Sr2HfTiO6 (space group Fm-3m) (+0.8% biaxial strain in the (001) plane) was studied in DFT (PBE) (remark: doubtful), where its hole effective mass mh* harmonically averaged over directions equals 1.261 m_0.